When Cs2V2HF5 (space group P4/mmm) is calculated with r2SCAN+U, the maximum on-site magnetic moment is 2.19 μ_B, the magnetisation μ0M is 0.00 T and the energy advantage of parallel spin alignment over the best alternative arrangement is -32 meV per magnetic atom.